Computed values

With optB88-vdW//rev-vdW-DF2, we obtain for WCl5 adsorbed on Si-terminated tetragonal WSi2(112) precovered with 4.8 CH3 per nm² (in-plane cell area 1.24 nm²) (remark: the same calculation in rev-vdW-DF2 missed its lab check on clean surfaces; an adsorbed state may be short-lived; it binds differently on the clean surface) a ΔΔE_ads vs. clean surface (positive = weaker binding) of 2.05 eV.

With r2SCAN+rVV10, we obtain for RuO4 adsorbed on fluorinated anatase TiO2(101), with 5.2 terminal F and 5.2 bridging F per nm² (coverage 0.86 per nm², intact) a deformation energy of the surface of 0.01 eV, an adsorbate strain energy (distortion/interaction analysis) of 0.00 eV, an interaction energy of the strained adsorbate and surface in the distortion/interaction analysis of -0.36 eV, a dispersion component of the adsorption energy from the nonlocal correlation functional of -0.22 eV, a ΔZPE_ads of 0.01 eV and a highest harmonic wavenumber of the adsorbate of 988 cm-1.

Calculations on an O vacancy with one H 2.5 Å away (charge 0; as H on metal; the missing O was bonded to 3 Ga; the metals nearest to the vacant site are Ga at 1.8 Å, Ga at 1.8 Å, Ga at 2.5 Å, Ga at 3.1 Å and Ga at 3.4 Å) in Ga2O3 with an amorphous structure with HSE06 (remark: not checked against measurements; a learned potential made the glass) yield an excess energy over the mean of the next higher and next lower charge states (positive means never the ground state) of 1.32 eV.

With r2SCAN, we obtain for an O atom (of a hydroxyl; neighbours Zn at 2.03 Å (which has 4 O), Zn at 2.07 Å (5 O), Zn at 2.24 Å (4 O); H at 0.993 Å; 0.99 Å from the defect) at interstitial H (charge -1; as a hydroxyl; nearest metals Zn at 2.2 Å, Zn at 2.3 Å, Zn at 2.3 Å, Zn at 2.4 Å and Zn at 2.5 Å) in amorphous oxide of Ga and Zn in the atomic ratio 1:5 (remark: such values missed their lab check; a learned potential made the glass; it may ionize in a larger cell; metals trap two of the electrons, and in HSE06 such forms are almost never as stable as charge +1) a nuclear quadrupole coupling constant C_Q of ¹⁷O of -5.06 MHz and an electric field gradient asymmetry parameter of 0.47.

Calculations on P_Si at the coincidence interface of Pnma NiSi(010) and WC-type TaN(0001) terminated by Ta (1 solute per 1.42 nm², 5:19 surface unit cell match, twist angle 7.4°, TaN strain 3.5% and -3%) with RPBE (remark: the same calculation in r2SCAN missed its lab check; an idealized interface, with no sites tried inside the TaN; the conductor would break within itself first) yield a Rice-Wang embrittlement energy per solute atom, signed negative for embrittlers and positive for cohesion enhancers, solute ending up on the NiSi fracture surface of -0.66 eV.

Calculations on a Zn atom (bonded to 4 O; 3.24 Å from the defect) at interstitial H (charge -1; as H on metal; nearest metals Zn at 1.6 Å, Zn at 2.0 Å, Zn at 2.7 Å, Zn at 2.9 Å and Zn at 3.0 Å) in amorphous oxide of Ga and Zn in the atomic ratio 1:2 with r2SCAN (remark: not checked against measurements; a learned potential made the glass; usually not the lowest form at this charge; includes a lasting rearrangement of the glass; without the cell's charged background, about 0.2 eV higher per unit of positive charge; with the core hole its sign may differ) yield a Zn 1s binding energy shift in the initial-state approximation, relative to the Zn mean in the pristine film of 0.46 eV and a defect-induced initial-state shift in the Zn 1s binding energy of the same atom of 0.55 eV.

Calculations on Ru (Fm-3m) (under a constant hydrostatic pressure of 8 GPa, in shear on (111) along [11-2], other stresses relaxed, stress and strain counted from the hydrostatic state) with r2SCAN (remark: past the first instability in r2SCAN) yield a ρv² of the slowest elastic wave under 10.5% shear strain of 137.8 GPa, a ρv² of the slowest elastic wave under 14% shear strain of 106.8 GPa and a ρv² of the slowest elastic wave under 21% shear strain of 6.6 GPa.

With HSE06, we obtain for a pair made of a substitutional yttrium impurity at the zirconium site and a substitutional silicon impurity at the zirconium site (Y_Zr–Si_Zr) in monoclinic zirconium dioxide (P2_1/c) (charge 0, spin 1/2, about C1 symmetry, nucleus: O with 3 Zr at 2.10 to 2.22 Å and 1 O at 2.18 Å, 2.18 Å from the atom with the most spin) (remark: a lower, rearranged state exists) an oxygen-17 hyperfine interaction tensor eigenvalue closest to zero of -0.95 MHz, a ¹⁷O HFC principal value A_ii (second largest in magnitude) of -1.80 MHz, a ¹⁷O HFC principal value A_ii (greatest in magnitude) of -172 MHz and a core-polarization contribution to the ¹⁷O isotropic hyperfine coupling constant of 49.1 MHz.

Calculations on near-interface N_O plus H in an a-HfO2/a-InGaZn4O7 stack (distance from interface 1 into the amorphous InGaZn4O7: 2.7 Å) with HSE06 (remark: one site in one model; includes a wider rearrangement of the stack; an unsure charge correction; its depth differs with its charge; the passivant doesn't stay bonded at the defect; not checked against measurements) yield an energy released on binding a free H atom, with the defect in charge state +5 both before and after of 4.39 eV, an energy released on binding a free H atom, with the defect in charge state +4 both before and after of 3.96 eV and an energy released on binding a free H atom, with the defect in charge state +3 both before and after of 2.13 eV.

Calculations on a free-standing 4-cation-layer (0001) slab of hexagonal P-3m1 La2O3 (3.9 × 3.9 × 6.1 Å cell setting, 2×2 lateral supercell, uptake of 1 NH3 per 53 Å² of each surface) with PBEsol on r2SCAN+rVV10 geometries (remark: not checked against measurements; sensitive to the arrangement of H) yield a magnitude of the vacuum-level step across the film of 0.00 eV.

With harmonic transition-state theory on rev-vdW-DF2, we obtain for the reaction Zr(CH3O)(MeCp)2(CH3)* → Zr(CH3O)(MeCp)(CH3)* + (MeCp)* on Si-terminated ZrSi2(021) (axes c < a < b) (remark: this method missed its lab check on barriers; the saddle is mainly another motion than the bond's breaking) a log10 k_f(200 °C) in s⁻¹ of -6.6, a log10 k_f(300 °C) in s⁻¹ of -3.4, a log10 k_f(400 °C) in s⁻¹ of -1.2, a log10 k_b (s⁻¹ per site, unit coverages) at 300 °C of -9.8 and a log₁₀ of the surface reaction probability per collision from the gas phase at 300 °C of -11.0.

With RPBE//rev-vdW-DF2, we obtain for CNH adsorbed on Al-terminated Ni2Al3(10-11) (remark: the same calculation in rev-vdW-DF2 missed its lab check) an energy of formation from CH4(g), NH3(g) and H2(g) of 2.09 eV.

With HSE06 on r2SCAN geometries, we obtain for a Ga atom (bonded to 4 O; 3.26 Å from the defect) at an O vacancy (charge +2; the missing O was bonded to 4 In; nearest metals In at 2.3 Å, In at 2.4 Å, In at 2.6 Å, In at 2.7 Å and Ga at 3.3 Å) in amorphous oxide with a metal composition of In:Ga:Zn = 3:2:1 (remark: such values missed their lab check; a learned potential made the glass; the structure isn't a minimum in HSE06; the sign means little, as η is near 1) a ⁷¹Ga quadrupolar coupling constant C_Q of 29.3 MHz.

Calculations on a pair made of the carbon self-interstitial and a germanium substitutional (C_i–Ge_C) in diamond (carbon) (charge +1, C1 but nearly Cs symmetry, local vibrational mode: the 2nd highest of 3 found about its light atoms) with RPBE at r2SCAN's lattice yield a mode frequency (harmonic) of 1652 cm-1.

With r2SCAN, we obtain for an O atom (bonded to 1 In and 2 Ga; 3.16 Å from the defect) at interstitial H (charge +1; as a hydroxyl; nearest metals Ga at 2.4 Å, Ga at 2.8 Å, Ga at 2.8 Å, Zn at 2.8 Å and Ga at 2.9 Å) in amorphous oxide with a metal composition of In:Ga:Zn = 1:2:1 (remark: such values missed their lab check; a learned potential made the glass; includes a lasting rearrangement of the glass) a nuclear quadrupole coupling constant C_Q of ¹⁷O of 5.79 MHz and an electric field gradient asymmetry parameter of 0.35.

Calculations on a C atom (bonded to 2 H, C and Zn, and to Al of the surface) of intact adsorbed ZnEt2 on clean amorphous Al2O3 surface (θ = 0.90 nm⁻²) with r2SCAN on r2SCAN+rVV10 geometries (remark: one small patch, and a learned potential made the glass; at best metastable, as a reacted form is lower; a bond of the surface opens) yield a ground-state partial charge on C from Bader analysis of -0.65 e, a C Bader charge (core-hole state, incl. hole charge) of -1.32 e and an adsorbate Bader electron gain in the core-hole state (overstates charge transfer) of 0.17.

With LAK ΔSCF on r2SCAN geometries, we obtain for an In atom (neighbours O at 2.11, 2.16, 2.18, 2.18 and 2.37 Å; H at 1.83 Å; nearest metal Zn at 3.09 Å; 1.83 Å from the defect) at interstitial H (charge -1; as H on metal; nearest metals In at 1.8 Å, Ga at 2.2 Å, Zn at 2.6 Å, Zn at 2.7 Å and Ga at 2.9 Å) in amorphous In-Ga-Zn oxide (In:Ga:Zn = 5:1:6) (remark: not checked against measurements; a learned potential made the glass; usually not the lowest form at this charge; without the cell's charged background, about 0.2 eV higher per unit of positive charge) an In 3d XPS binding energy shift vs. the mean over In atoms in the defect-free film of -0.16 eV.

Calculations on a pair made of a substitutional silicon impurity at the arsenic site and a substitutional beryllium impurity at the boron site (Si_As–Be_B) in zinc-blende boron arsenide (charge 0, atom: As with 3 B at 2.05 to 2.09 Å and 1 Be at 2.11 Å, 2.1 Å from the defect) with HSE06 ΔSCF on r2SCAN geometries (remark: such values missed their lab check; one k-point can split like atoms by about 0.3 eV) yield an As 3d core-level shift relative to the perfect crystal of -0.61 eV.

With rev-vdW-DF2, we obtain for HCHO* dissociation to CH2* and O* on the Rh(111) surface at a Cp precoverage of 1.9 nm⁻² (in-plane cell area 1.57 nm²) (remark: this method missed its lab check on clean surfaces' barriers) an energy barrier for the surface reaction from the adsorbed initial state of 1.10 eV and a reverse activation energy relative to the separately adsorbed products of 1.35 eV.

With r2SCAN, we obtain for Sn substituting for Si at the 90° Si-core basal Shockley partial in SiC (silicon carbide) (P6_3mc) (4H polytype, Burgers vector 1/3⟨1-100⟩, line along ⟨11-20⟩, glide plane (0001), core structure: glide set, with the single-period reconstruction, one defect per 12.3 Å of line) (remark: this method missed its lab check in Si) a segregation energy to the dislocation with E_F at VBM + 0.51 eV, sign chosen so that positive means attraction of 0.81 eV and a segregation energy to the dislocation with E_F at VBM + 2.07 eV, sign chosen so that positive means attraction of 0.81 eV.

With LAK on r2SCAN geometries, we obtain for a Ga atom (bonded to 4 O; 3.36 Å from the defect) at an O vacancy (charge 0; the missing O was bonded to 1 In and 2 Ga; nearest metals Ga at 1.7 Å, In at 1.8 Å, Ga at 2.4 Å, Ga at 3.4 Å and Ga at 3.4 Å) in amorphous oxide of In and Ga in the atomic ratio 1:2 (remark: such values missed their lab check; a learned potential made the glass; it may ionize in a larger cell) a ⁷¹Ga quadrupolar coupling constant C_Q of 32.2 MHz.

Calculations on randomly placed Nb atoms on Al sites in RuAl (Pm-3m) (11.8 per 100 lattice sites, or 24% of the Al sites) with PBEsol yield a g(E_F), electronic density of states per atom at the Fermi level of 0.57 states/(eV atom).

Calculations on an interstitial silver atom (Ag_i) in rhombohedral LAO with HSE06 (remark: a lower state may be missing; less sure for a partly filled d or f shell; r2SCAN misplaces the host's 4f levels; the host's gap may be too narrow; this method missed its lab check) yield a (2+/3+) defect level above the top of the valence band of 0.97 eV, a (2+/3+) defect level below the bottom of the conduction band of 4.51 eV, a (+/2+) defect level above the top of the valence band of 1.58 eV and a (+/2+) defect level below the bottom of the conduction band of 3.90 eV.

Calculations on CHOH adsorbed on Mo(321) already carrying 10.8 F adatoms per square nanometre (in-plane cell area 1.11 nm²) with optB88-vdW//rev-vdW-DF2 (remark: the same calculation in rev-vdW-DF2 missed its lab check on clean surfaces) yield an energy of formation from CH4(g), H2O(g) and H2(g) of 1.93 eV and a ΔΔE_ads vs. clean surface (positive = weaker binding) of 1.00 eV.

Calculations on an O atom (neighbours Zn at 1.92 Å (which has 4 O), Zn at 1.97 Å (4 O), Zn at 2.00 Å (4 O), In at 2.32 Å (6 O)) in amorphous In-Ga-Zn oxide (In:Ga:Zn = 5:1:3) (defect-free, quenched sample 5, 1 eV broadening, energy scale calibrated to ZnO's measured peak) with r2SCAN with half a core hole (remark: not checked against measurements; a learned potential made the glass) yield a σ_peak (O K-edge absorption, 1st of 4 peaks) of 1.18 Mb, an O K-edge XAS peak cross-section (peak 2 of 4) of 1.17 Mb, a σ_peak (O K-edge XAS, peak 3 of 4) of 0.65 Mb and an O K-edge absorption cross section at the 4th of 4 peaks of 0.50 Mb.

With binary-encounter-Bethe (BEB) theory on G0W0 levels//ωB97X-D3(BJ), we obtain for gaseous Ta(NEt)F3 (name: (ethylimido)trifluorotantalum) (remark: not checked against measurements) a total EI cross section (100 eV) of 15.2 Å², a total EI cross section (200 eV) of 12.9 Å², a total EI cross section (500 eV) of 8.07 Å² and a total EI cross section (1000 eV) of 5.02 Å².

With r2SCAN-D4/SMD//B3LYP-D4 with no outer waters, we obtain for the aqueous conversion of [Ge(H2PO4)(OH)(H2O)] (trigonal pyramidal, singlet, ligand bound by 1 phosphoryl O, protonated at phosphoryl O ×2) to [Ge(H2PO4)(OH)(H2O)2] (seesaw, singlet, ligand bound by 1 phosphoryl O, protonated at phosphoryl O ×2) (balanced by liquid water; ligand, in any protonation state: phosphate) (remark: not checked against measurements) a standard Gibbs free energy change at 25 °C of 15.1 kJ/mol.

With optB88-vdW//rev-vdW-DF2, we obtain for MoH2Cp2 adsorbed on Si-terminated tetragonal MoSi2(112) precovered with 3.0 (Cp) per nm² (in-plane cell area 1.65 nm²) (remark: the same calculation in rev-vdW-DF2 missed its lab check on clean surfaces; an adsorbed state may be short-lived; the search may have missed a lower arrangement of the layer; it binds differently on the clean surface) a ΔΔE_ads vs. clean surface (positive = weaker binding) of 0.23 eV.

With LAK on r2SCAN geometries, we obtain for the 24 In atoms in amorphous oxide with a metal composition of In:Ga:Zn = 2:1:3 (no defects, quench #6) (remark: such values missed their lab check, which had only other elements; a learned potential made the glass) an average absolute nuclear quadrupole coupling constant C_Q of ¹¹⁵In across all sites of 203 MHz, a mean absolute ¹¹⁵In quadrupolar coupling constant C_Q over the 7 sites coordinated by 5 O atoms of 221 MHz and a mean absolute ¹¹⁵In quadrupolar coupling constant C_Q over the 16 sites coordinated by 6 O atoms of 186 MHz.

With LDA, we obtain for a HfSSe (Se-Hf-S from the bottom) on HfSe2 bilayer as its top layer slides from the AbC AcB into the AbC BaC stacking (stacking listed bottom to top, anions in uppercase, layers strained to a common in-plane lattice constant) (remark: not checked against measurements; rough, as the gap is nearly or fully closed) a Δ(V_vac,top − V_vac,bottom) of -228.6 mV, a switchable 2D polarisation (half the magnitude of the change in vertical dipole per unit area) of 1.012 pC/m, an interlayer sliding barrier, starting from the AbC AcB stacking of 14.67 meV per unit cell, an E_b per area for sliding from AbC AcB stacking order of 1.274 meV/Å², an interlayer sliding barrier, starting from the AbC BaC stacking of 11.18 meV per unit cell and a peak interlayer shear stress (AbC AcB start) of 295 MPa.

Calculations on oxygen interstitial in the subsurface region of Al3Ti(110) (Al-terminated) (O coverage 5.7 atoms/nm² (4 per cell), most weakly bound atom at its most stable site 2.15–5 Å below the surface, the rest staying adsorbed) with rev-vdW-DF2 (remark: this method missed its lab check on pure metals; reference state: metastable, as a structure with another adatom moved lies lower) yield an energy referenced to oxygen adsorbed on the surface of 1.48 eV.

Calculations on the polar Pca2₁ phase of HfO2 with 6.25 cat.% La and compensating vacancies on 1.56% of O sites (epitaxially strained to the (001) plane of the polar phase at -3% biaxial strain, in its own lowest-energy orientation, single Hf30La2O63 SQS) with r2SCAN (remark: not checked against measurements) yield a total energy difference with respect to the Pca2_1 ferroelectric film of -56.8 meV per formula unit.